Q: What does rev-vdW-DF2 give for Al-terminated RuAl(100) with an adlayer of CH3O (1.07 nm² surface supercell)?
A: The work function for an areal density of 7.4 adsorbates per nm² is 3.40 eV, the average Bader charge per adsorbate at a coverage of 7.4 nm⁻² is -0.89 e, the work function for an areal density of 8.4 adsorbates per nm² is 3.35 eV, the average Bader charge per adsorbate at a coverage of 8.4 nm⁻² is -0.88 e, the work function for an areal density of 11.2 adsorbates per nm² is 3.55 eV and the average Bader charge per adsorbate at a coverage of 11.2 nm⁻² is -0.85 e.

Q: What does HSE06 on r2SCAN+rVV10 geometries give for a Pca2_1 Hf0.5Zr0.5O2 (111) slab in vacuum (2 cation layers) (polarization along c, alternating Hf and Zr planes, 4 O per 45 Å² cell on each surface replaced by 2 F each) (remark: this method missed its lab check; it may have no barrier to the lower form; only metastable; the k-mesh can miss a band edge)?
A: The ionisation energy from the bulk band edge (polarisation's positive face) is 10.61 eV and the E_vac − E_VBM(bulk) at the negative polar surface is 11.07 eV.

Task: estimate the LAK with a full core hole on r2SCAN geometries result for an O atom (neighbours Ga at 1.86 Å (which has 4 O), Zn at 1.93 Å (4 O), In at 2.28 Å (5 O), In at 2.63 Å (4 O); 2.73 Å from the defect) at an O vacancy (charge 0; the missing O was bonded to 2 In and 2 Zn; nearest metals In at 1.8 Å, In at 2.2 Å, Zn at 2.4 Å, Zn at 3.0 Å and Zn at 3.4 Å) in amorphous In-Ga-Zn oxide (In:Ga:Zn = 1:1:4) (remark: such values missed their lab check; a learned potential made the glass; it may ionize in a larger cell).
Answer: shift in the O K-edge absorption threshold with respect to the same atom without the defect -0.71 eV and O K-edge XANES centroid shift (same atom, with defect minus without) -0.47 eV

Q: What does transition-state theory on r2SCAN+rVV10 give for H2O adsorbed on a full inhibitor layer of butanal (bound by butanal + H* → C4H9O*; 3.0 per nm²) on hydroxylated (-111) surface of monoclinic ZrO2, with 4.5 bridging OH groups per nm² (1.33 nm² surface unit cell) (remark: this method missed its lab check on layers' densities and losses)?
A: The activation energy of non-dissociative desorption at 250 °C (Arrhenius) is 1.22 eV, the log10 of the prefactor of molecular desorption in s⁻¹ at 250 °C is 16.8, the log10 of the molecular desorption rate constant in s⁻¹ at 150 °C is 2.2, the log10 of the molecular desorption rate constant in s⁻¹ at 250 °C is 5.0, the log10 of the molecular desorption rate constant in s⁻¹ at 350 °C is 6.9 and the log10 of the molecular desorption rate constant in s⁻¹ at 450 °C is 8.3.

Task: estimate the LAK on r2SCAN geometries result for an O atom (bonded to 3 Ga; 2.94 Å from the defect) at an O vacancy holding one H (charge +1; as H on metal; the missing O was bonded to 3 Ga; nearest metals Ga at 1.8 Å, Ga at 2.0 Å, Ga at 2.3 Å, Ga at 3.1 Å and Ga at 3.2 Å) in amorphous Ga2O3 (remark: such values missed their lab check; a learned potential made the glass).
Answer: nuclear quadrupole coupling constant C_Q of ¹⁷O 4.33 MHz

Task: estimate the rev-vdW-DF2 result for a 5-atom Cu nanocluster on a single-layer 1T-SnS2 nanosheet (most stable configuration found, no reaction with the surface) (remark: the same calculation in r2SCAN+rVV10 missed its lab check; rests on an intact structure that is metastable against reacting with the surface).
Answer: energy gain per atom on clustering of isolated adatoms (positive if clustering is favorable) -0.25 eV, dissociation energy for loss of one atom as an isolated adatom 0.19 eV, energy per atom relative to the bulk metal 0.92 eV and binding energy per atom relative to free atoms (positive = bound) 2.68 eV

Q: What does r2SCAN with HSE06 band edges give for the point defect Hf_Ti in cubic strontium titanate (space group Pm-3m, #221)?
A: The only stable charge state q is 0.00 e.

Q: What does r2SCAN+rVV10 give for H2S on an otherwise clean Cu(110) surface (not dissociated, surface concentration 0.93E14 cm-2)?
A: The adsorbate charge state from Bader charge analysis (net charge, electron gain negative) is 0.09 e and the work function shift upon adsorption is -0.53 eV.

Q: What does CCSD(T)//ωB97X-D3(BJ) give for the gas-phase electron-impact dissociative ionization CCl3O + e⁻ → O⁺ + CCl3 + 2e⁻ (parent molecule: trichloromethoxy radical) (remark: not checked against measurements)?
A: The thermodynamic threshold energy at 0 K is 17.08 eV.

Q: What does HSE06 give for the point defect P_O in baddeleyite-type hafnium oxide (charge +2, spin 1/2, on the O site with 3 Hf at a mean 2.08 Å, about C1 symmetry, nucleus: P with 1 O at 1.69 Å and 3 Hf at 2.50 to 2.82 Å, part of the defect and with the most spin) (remark: this charge is never the stable one)?
A: The Voronoi spin population of the atom is 0.566 electrons, the s-orbital spin population in the atom's PAW sphere is 0.017 electrons, the site-projected net spin of p character (PAW sphere) is 0.328 electrons and the d-projected spin magnetization within the atom's PAW sphere is 0.014 electrons.

Task: estimate the ωB97X-D3(BJ) result for gaseous Fe(CO)3(PH3)⁻ (doublet, anion of: tricarbonyl(phosphine)iron).
Answer: center-to-ligand d_min(Fe–C) 1.761 angstrom, longest Fe–C distance from the central atom to a ligand 1.768 angstrom, distance between Fe and P 2.140 angstrom, C-Fe-C bond angle (min.) 99 deg, largest carbon–iron–carbon bond angle 121 deg and minimum C-Fe-P angle 99 deg

Q: What does HSE06 ΔSCF on r2SCAN geometries give for an In atom (neighbours O at 2.11, 2.14, 2.21, 2.23, 2.24 and 2.26 Å; nearest metal Zn at 2.93 Å) in amorphous In-Ga-Zn-O (In:Ga:Zn = 4:2:3) (pristine structure from quench run 2) (remark: not checked against measurements; a learned potential made the glass)?
A: The In 3d XPS binding energy shift vs. the mean over In atoms in the defect-free film is -0.21 eV.

Task: estimate the rev-vdW-DF2 result for the elementary step SiHN(CH3)2* + * → SiN(CH3)2* + H* on tetragonal MoSi2(112) with Si termination (remark: a lower path, on which other bonds change too, may exist; the barrier may be too low, as DFT didn't follow the whole path).
Answer: d(Si–H) at the transition state for the bond being cleaved 2.15 angstrom, modulus of the imaginary harmonic frequency of the transition structure on a rigid slab 75 cm⁻¹, q_ads(TS), net Bader charge -0.43 e and zero-point energy contribution to the forward activation barrier -0.05 eV

Task: estimate the PBEsol ΔSCF on r2SCAN geometries result for an O atom (bonded to 1 Mg at 1.96 Å and 2 Hf at 1.96 to 2.06 Å; bonded to the added Mg; 4.2 Å into the monoclinic HfO2(010) from the electrode's outer plane) at Mg on Hf's site (3.2 Å into the monoclinic HfO2(010) from the electrode's outer plane) in a stack of monoclinic HfO2(010) between TiN(001) electrodes with 3.7 more O per nm² (remark: atoms' shifts narrowly missed their lab check; one small model of the interface; the oxide's binding energies are probably too high).
Answer: binding energy of the oxygen 1s core level from the Fermi energy, calibrated using one experimental line 530.17 eV

Q: What does rev-vdW-DF2//r2SCAN+rVV10 give for initially bare diamond(100), with symmetric dimers (2×1), after adsorbing 23.7 O per nm² (1.01 nm² cell) (remark: a rebuilt layer, which a real surface needn't reach; r2SCAN+rVV10 missed its lab check on level shifts; r2SCAN+rVV10's magnetism here may be an artefact)?
A: The modification-induced vacuum level shift, measured against the potential deep inside the slab is 3.13 eV.

Q: What does HSE06 give for the point defect Cr_Si in 3C-silicon carbide (space group F-43m, #216) (remark: this method missed its lab check)?
A: The highest thermodynamically stable charge state is 1 e and the q_min (lowest stable charge state) is 0.00 e.

Task: estimate the HSE06 result for a Si dangling bond (backed by two Si and one O) near the interface of SiO2 on Si(001) under 1.5% biaxial compression (d = 0.8 Å into Si from interface 2, εF at EV of Si, vs. H2 molecules) (remark: one site in one model; not checked against measurements).
Answer: formation energy relative to the H-passivated site (q = +1) 0.56 eV, formation energy relative to the H-passivated site (q = 0) 1.03 eV and formation energy relative to the H-passivated site (q = -1) 2.18 eV

Q: What does rev-vdW-DF2//r2SCAN+rVV10 give for the reaction Al(C2H5)2* + F* + C2H6(g) → Al(C2H5)3* + HF(g) at a top Al atom (originally bonded to 3 F and 3 O) on fluorinated α-Al2O3 (0001) surface with an F coverage of 10.2 nm⁻² (restructured surface, 1.37 nm² supercell) (remark: not checked against measurements; a state may be metastable; the starting site has a lower form; the surface has many rebuilt forms, and lower ones may exist)?
A: The reaction energy of ligand uptake is 2.36 eV.

Task: estimate the r2SCAN-D4/SMD//B3LYP-D4 result for the aqueous cleavage of the Si-O bond of SiF-O at a corner of the cage Si4O6, whose other corners bear H (a cluster model of SiO2) by F⁻ (explicit solvation by 3 further H2O, 1 mol dm⁻³ etchant, by an associative mechanism) (remark: this method missed its lab check; in ωB97M-V/SMD it lies below a neighboring minimum, so is no barrier from that side).
Answer: ΔG_TS1 relative to the sum of the isolated reactants (Si–F bond making, T = 25 °C) 32.8 kJ/mol

Task: estimate the r2SCAN result for polar Pca2₁ HfO2 containing Al on 6.25% of cation sites together with compensating O-site vacancies on 1.56% of O sites ((111) thin film, in-plane biaxial strain -2%, one Hf30Al2O63 quasirandom supercell, homogeneous ferroelectric switching along the Pbcm path in which O²⁻ penetrates the cation planes) (remark: the same calculation in r2SCAN+rVV10 missed its lab check; the polar phase is strongly distorted; real films switch at far lower fields).
Answer: intrinsic Ec from the steepest slope of the path (forward) 20.0 MV/cm and homogeneous-switching coercive field from the path's steepest slope, backward 15.4 MV/cm

Task: estimate the r2SCAN-D4//ωB97X-D3(BJ) result for gaseous Mo(NtBu)Me⁻ (triplet, anion of: (tert-butylimido)(methyl)molybdenum) (remark: the singlet is spin-contaminated, so the true gap is probably about twice this).
Answer: Eel(S = 0) − Eel(S = 1) 0.11 eV

Task: estimate the optB88-vdW//rev-vdW-DF2 result for the reaction CH3N(C)CH2CCH2* → CH3N(C)CH2CCH* + H* on Ni(111) (remark: the same calculation in rev-vdW-DF2 missed its lab check).
Answer: reaction barrier measured from the adsorbed reactant 0.27 eV

Q: What does RPBE on r2SCAN geometries give for In substituting for Ta in amorphous Ta36Si14N50 (site-averaged) (remark: not checked against measurements; a learned potential made the glass; other atoms move most in some hops; only 1 site gave a value; sites were chosen for an easy hop of the host's atom)?
A: The activation barrier for a jump into an adjacent vacant Ta site is 0.72 eV.

Q: What does B3LYP-D4/C-PCM give for the first transition structure in the reaction where HF cleaves the Si–N bond of SiF3–NHSiH3 (a molecular model of silicon nitride) in water (3 further explicit waters, etchant at 1 mol/L, associative path; at this point: Si-F forms and 2 H transfers)?
A: The silicon–nitrogen separation along the bond to the leaving group is 1.689 angstrom, the imaginary-mode frequency νi (magnitude) is 168 cm⁻¹, the length of the partially formed Si-F bond is 2.357 angstrom and the angle of the bond being formed to the leaving-group bond is 80 deg.

Q: What does harmonic transition-state theory on RPBE//rev-vdW-DF2 give for the reaction cyclo[C(C)CHCHCHCH]* → cyclo[C(C)CCHCHCH]* + H* on Ir(111)?
A: The log10 of the forward rate constant in s⁻¹ at 200 °C is 6.1, the log10 of the forward rate constant in s⁻¹ at 300 °C is 7.5, the log10 of the forward rate constant in s⁻¹ at 400 °C is 8.5 and the log10 of the reverse rate coefficient in s⁻¹ per surface site at 300 °C, for unit coverages of the reacting species is 7.2.

Task: estimate the LAK with a full core hole on r2SCAN geometries result for an O atom (neighbours In at 2.06 Å (which has 5 O), In at 2.13 Å (6 O), In at 2.15 Å (5 O); 2.97 Å from the defect) at an O vacancy (charge +2; the missing O was bonded to 1 In and 2 Ga; nearest metals In at 2.1 Å, Ga at 2.6 Å, Ga at 2.7 Å, Zn at 3.2 Å and In at 3.3 Å) in amorphous In-Ga-Zn-O (In:Ga:Zn = 2:1:1) (spectral broadening 1 eV, measured ZnO peak used as the energy calibration standard) (remark: not checked against measurements; a learned potential made the glass).
Answer: O K-edge XANES peak height (absolute cross section, peak 1 of 3) 0.90 Mb, oxygen K-edge photoabsorption cross section at peak 2 of 3 0.88 Mb and maximum cross-section of the 3rd of 3 peaks in the O K-edge absorption spectrum 0.42 Mb

Q: What does r2SCAN give for BaTiO3 (space group P4mm) (tetragonal perovskite structure, in tension along [001], other stresses relaxed) (remark: in r2SCAN the structure is unstable, or nearly so, even before it's strained)?
A: The volume change at 9.4% tensile strain is 5.4 %, the volume change at 10% tensile strain is 5.8 %, the volume change at 10.6% tensile strain is 6.1 %, the volume change at 11.2% tensile strain is 6.5 % and the volume change at 11.9% tensile strain is 6.8 %.

Q: What does RPBE on r2SCAN geometries give for Sn on Ta's site in Ta2N (space group P-31m) (rich limits set by the pure elements or spontaneous vacancies, ignoring other compounds) (remark: not checked against measurements)?
A: The dissolution energy of Sn from bulk Sn (Ta-rich) is 3.54 eV and the dissolution energy of Sn from bulk Sn (N-rich) is 2.36 eV.

Q: What does r2SCAN on r2SCAN+rVV10 geometries give for an O atom (in MoO2; bonded to Mo; one of 2 alike) of the adsorbed product of the step MoO2Cl* → MoO2* + Cl* (earlier: MoO2Cl2 dissociates at its bond to Cl) on clean (111) surface of platinum (surface coverage 0.94 nm⁻²) (remark: the program warned about the relaxation's electronic state; the product may have lower forms)?
A: The ground-state Bader charge of O is -0.80 e, the QTAIM charge of O in the presence of the core hole, including the hole's charge is -0.58 e and the extra electrons in the adsorbate's Bader volumes with the core hole relative to the ground state (overestimate of charge transfer) is 0.88.

Q: What does HSE06 on r2SCAN geometries give for an O atom (bonded to 1 In and 3 Zn at 1.92 to 2.11 Å) in amorphous In-Zn mixed oxide with a molar In-to-Zn ratio of 1:1 (pristine structure from quench run 3) (remark: such values missed their lab check; a learned potential made the glass)?
A: The nuclear quadrupole coupling constant C_Q of ¹⁷O is 1.81 MHz.

Q: What does rev-vdW-DF2 give for an adlayer of BH on W(110) (1.14 nm² cell) (remark: lies above a mixture of thinner and denser layers in rev-vdW-DF2)?
A: The work function for an areal density of 2.6 adsorbates per nm² is 5.04 eV, the average Bader charge per adsorbate at a coverage of 2.6 nm⁻² is -0.63 e, the work function for an areal density of 10.5 adsorbates per nm² is 5.24 eV and the average Bader charge per adsorbate at a coverage of 10.5 nm⁻² is -0.43 e.

Q: What does r2SCAN ΔSCF on r2SCAN+rVV10 geometries give for an N atom (in C4H14N3Sn; bonded to 2 C and Sn; one of 2 alike) of the adsorbed product of the step O-Sn(NMe2)3* + NH3 → O-Sn(NH2)(NMe2)2* + HNMe2 (earlier: Sn(NMe2)4 binds at O-H and loses NMe2 as HNMe2) on OH-terminated α-cristobalite SiO2(101) bearing 4.9 single Si–OH groups per square nanometer (surface coverage 0.61 nm⁻²) (remark: not checked against measurements; the product may have lower forms)?
A: The N 1s BE shift vs. N bonded to 2 C and Sn in Sn(NMe2)4(g) is 0.76 eV, the initial-state contribution to ΔEB(N 1s), referenced to the N site with one Sn and 2 C neighbors in Sn[N(CH3)2]4(g) is 1.23 eV and the final-state (screening) part of the N 1s shift (relative to N bonded to 2 C and Sn in gaseous Sn(NMe2)4) is -0.47 eV.